DFT results

Q: What does PBEsol give for a nanosheet of nickel oxide (NiO)?
A: The lattice constant a is 3.773 Å, the average distance from each atom to its closest neighbor is 1.887 Å, the thickness d from the bottommost to the topmost atom is 0.040 Å, the minimum distance from O to its nearest neighbors is 1.887 Å and the largest O–ligand distance in the first coordination shell is 1.887 Å.

Q: What does PBE give for hexagonal LiBeAs (space group P63/mmc)?
A: The lattice constant a is 3.777 Å, the unit-cell parameter c is 7.606 Å, the mass density is 3.211 g/cc and the average distance from each atom to its closest neighbor is 2.418 Å.
Experimentally, LiBeAs (ZrSiS type, P4/nmm) has a density of 3.41 g/cm³ (single crystal).

Q: What does PBEsol give for orthorhombic MoRe3 (space group Pmm2)?
A: The lattice constant a is 2.759 Å, the b-axis length is 4.487 Å, the unit-cell parameter c is 4.777 Å, the mass density is 18.38 g/cc, the average distance from each atom to its closest neighbor is 2.749 Å and the minimum nearest-neighbour distance for Mo is 2.750 Å.

Q: What does r2SCAN give for B1 potassium fluoride (P = 10 GPa)?
A: The lattice constant a is 5.011 Å, the mass density is 3.067 g/cc, the average distance from each atom to its closest neighbor is 2.505 Å, the minimum distance from F to its nearest neighbors is 2.505 Å, the largest F–ligand distance in the first coordination shell is 2.505 Å and the ΔV/V_0 is -16.30 %.
Experimentally, KF (Fm-3m) at ambient pressure has a = 5.35 Å (single crystal). Experimentally, KF (cubic, Fm-3m) at ambient pressure has a density of 2.48 g/cm³ (298 K).

Q: What does PBE give for NaMn7O7F (space group P3m1) (+0.8% uniaxial strain along [0001]) (remark: not the ground state)?
A: The lattice constant a is 3.445 Å, the unit-cell parameter c is 22.02 Å, the mass density is 3.953 g/cc, the average distance from each atom to its closest neighbor is 2.079 Å, the minimum distance from Mn to its nearest neighbors is 2.051 Å and the largest Mn–ligand distance in the first coordination shell is 2.137 Å.

Q: What does PBE give for rhombohedral Li8VO6 (space group R-3) ((0001) in-plane biaxial strain of +1%)?
A: The lattice constant a is 5.421 Å, the unit-cell parameter c is 14.88 Å, the mass density is 2.664 g/cc, the average distance from each atom to its closest neighbor is 1.939 Å, the minimum distance from Li to its nearest neighbors is 1.903 Å and the largest Li–ligand distance in the first coordination shell is 2.501 Å.

Q: What does r2SCAN give for tetragonal WV2MoO10 (space group P-4)?
A: The lattice constant a is 6.606 Å, the unit-cell parameter c is 4.275 Å, the mass density is 4.822 g/cc, the average distance from each atom to its closest neighbor is 1.730 Å, the minimum distance from O to its nearest neighbors is 1.613 Å and the largest O–ligand distance in the first coordination shell is 1.960 Å.

Q: What does PBE give for Cs2CdHgF6 (space group Fm-3m)?
A: The lattice constant a is 9.234 Å, the mass density is 5.844 g/cc and the average distance from each atom to its closest neighbor is 2.476 Å.

Task: estimate the PBE result for Co3ZnF8 (space group P2/m) (-1.5% uniaxial strain along [010]).
Answer: lattice constant a 4.765 Å, b-axis length 3.173 Å, unit-cell parameter c 9.533 Å, mass density 4.541 g/cc, average distance from each atom to its closest neighbor 2.041 Å and minimum distance from F to its nearest neighbors 2.031 Å

Task: estimate the PBEsol result for orthorhombic Y2In3GaP6 (space group Pmm2) (P = 4 GPa).
Answer: lattice constant a 3.834 Å, b-axis length 5.406 Å, unit-cell parameter c 11.38 Å, mass density 5.475 g/cc, average distance from each atom to its closest neighbor 2.659 Å and avg. NN distance at the P site (6 neighbors) 2.708 Å

Q: What does PBEsol give for trigonal CuBiS2 (space group P3m1) (P = 2 GPa)?
A: The lattice constant a is 3.754 Å, the unit-cell parameter c is 7.139 Å, the mass density is 6.415 g/cc, the average distance from each atom to its closest neighbor is 2.355 Å, the minimum distance from Bi to its nearest neighbors is 2.745 Å and the largest Bi–ligand distance in the first coordination shell is 2.758 Å.
Experiment gives CuBiS2 (emplectite, Pnma) at ambient pressure a density of 6.38 g/cm³ (298 K, specific gravity).

Task: estimate the PBEsol result for rhombohedral ordered In0.6Ga0.4P (space group R3m) (uniaxially strained by -1.5% along [11-20]).
Answer: lattice constant a 4.030 Å, unit-cell parameter c 49.71 Å, mass density 4.597 g/cc, average distance from each atom to its closest neighbor 2.433 Å, minimum distance from P to its nearest neighbors 2.349 Å and largest P–ligand distance in the first coordination shell 2.544 Å

Q: What does PBE+D3(BJ) give for WMoSe3Te (space group P3m1) (at 3 GPa)?
A: The lattice constant a is 3.296 Å, the unit-cell parameter c is 12.65 Å, the mass density is 8.986 g/cc, the average distance from each atom to its closest neighbor is 2.554 Å, the minimum distance from W to its nearest neighbors is 2.533 Å and the largest W–ligand distance in the first coordination shell is 2.535 Å.

Q: What does r2SCAN give for tetragonal CsSnClIBr (space group P4/mmm)?
A: The lattice constant a is 6.095 Å, the unit-cell parameter c is 22.13 Å, the mass density is 3.990 g/cc, the average distance from each atom to its closest neighbor is 3.128 Å, the minimum distance from Sn to its nearest neighbors is 2.721 Å and the largest Sn–ligand distance in the first coordination shell is 3.048 Å.

Q: What does PBE give for orthorhombic ordered Ga0.25Al0.75N (space group Pmm2)?
A: The lattice constant a is 3.139 Å, the b-axis length is 6.278 Å, the unit-cell parameter c is 4.434 Å, the mass density is 3.928 g/cc and the average distance from each atom to its closest neighbor is 1.910 Å.

Task: estimate the PBE+U result for Rb6TiCrO7 (space group Pc).
Answer: lattice constant a 6.935 Å, b-axis length 9.650 Å, unit-cell parameter c 11.81 Å and lattice angle β of the conventional cell 124.0 deg

Task: estimate the PBEsol result for monoclinic SrSnO2 (space group P21/m).
Answer: lattice constant a 5.454 Å, b-axis length 4.312 Å, unit-cell parameter c 7.301 Å, mass density 4.870 g/cc, average distance from each atom to its closest neighbor 2.148 Å and lattice angle β of the conventional cell 108.8 deg

Task: estimate the PBE+U result for orthorhombic Sr8V4O17 (space group Imm2).
Answer: lattice constant a 7.949 Å, b-axis length 19.96 Å and unit-cell parameter c 5.807 Å

Task: estimate the PBE result for cubic La6Co12PdZn4 (space group Im-3m).
Answer: lattice constant a 9.265 Å

Q: What does PBEsol give for monoclinic RuCo2NiSi8 (space group Cm) (uniaxially strained by -1% along [001])?
A: The lattice constant a is 12.79 Å, the b-axis length is 3.810 Å, the unit-cell parameter c is 6.595 Å, the mass density is 5.268 g/cc, the average distance from each atom to its closest neighbor is 2.311 Å and the minimum distance from Ru to its nearest neighbors is 2.394 Å.

Q: What does PBE give for Mo6PtAl (space group Pm-3)?
A: The lattice constant a is 4.991 Å, the mass density is 10.65 g/cc and the average distance from each atom to its closest neighbor is 2.536 Å.

Task: estimate the r2SCAN result for monoclinic Zn2Ge2AsP3 (space group C2).
Answer: lattice constant a 12.14 Å, b-axis length 5.492 Å, unit-cell parameter c 5.511 Å, mass density 4.493 g/cc, average distance from each atom to its closest neighbor 2.352 Å and lattice angle β of the conventional cell 116.8 deg

Task: estimate the PBEsol result for trigonal Li2Ag4O3 (space group P-3m1).
Answer: lattice constant a 3.071 Å, unit-cell parameter c 13.77 Å, mass density 7.281 g/cc, average distance from each atom to its closest neighbor 2.159 Å, minimum distance from Li to its nearest neighbors 1.910 Å and largest Li–ligand distance in the first coordination shell 1.910 Å

Task: estimate the PBE result for tetragonal LiBiGe2O6 (space group P4/mmm) (P = 3 GPa).
Answer: lattice constant a 3.752 Å, unit-cell parameter c 7.633 Å, mass density 7.063 g/cc, average distance from each atom to its closest neighbor 2.024 Å, minimum distance from Ge to its nearest neighbors 1.809 Å and largest Ge–ligand distance in the first coordination shell 2.007 Å

Q: What does PBE+D3(BJ) give for orthorhombic W3VS8 (space group Pmm2) (uniaxially strained by +1.6% along [100])?
A: The lattice constant a is 3.202 Å, the b-axis length is 11.89 Å, the unit-cell parameter c is 5.445 Å, the mass density is 6.877 g/cc, the average distance from each atom to its closest neighbor is 2.380 Å and the minimum distance from V to its nearest neighbors is 2.352 Å.

Q: What does PBE give for cubic Ti2Fe12Ni9Si6 (space group Fm-3m)?
A: The lattice constant a is 11.19 Å.

Task: estimate the PBE result for CoAgZn2 (space group P4/mmm).
Answer: lattice constant a 2.864 Å, unit-cell parameter c 6.815 Å, mass density 8.841 g/cc, average distance from each atom to its closest neighbor 2.573 Å, minimum distance from Zn to its nearest neighbors 2.494 Å and largest Zn–ligand distance in the first coordination shell 2.910 Å

Q: What does PBE+U give for tetragonal K2CoZnF6 (space group P4/mmm)?
A: The lattice constant a is 4.094 Å and the unit-cell parameter c is 8.357 Å.

Q: What does PBE+D3(BJ) give for TaPtS2Se2 (space group P-3m1) (-0.5% biaxial strain in the (0001) plane)?
A: The lattice constant a is 3.494 Å, the unit-cell parameter c is 11.10 Å, the mass density is 8.464 g/cc, the average distance from each atom to its closest neighbor is 2.490 Å, the minimum distance from Pt to its nearest neighbors is 2.377 Å and the largest Pt–ligand distance in the first coordination shell is 2.377 Å.

Task: estimate the PBEsol result for orthorhombic Nb4CN3 (space group Cmmm).
Answer: lattice constant a 6.231 Å, b-axis length 8.799 Å, unit-cell parameter c 3.107 Å, mass density 8.297 g/cc and average distance from each atom to its closest neighbor 2.174 Å

Q: What does PBE give for DyNiGe3 (space group Cmmm)?
A: The lattice constant a is 4.094 Å, the b-axis length is 21.70 Å and the unit-cell parameter c is 4.095 Å.

Task: estimate the PBE+U result for cubic Pb2CrTaO6 (space group Fm-3m).
Answer: lattice constant a 8.037 Å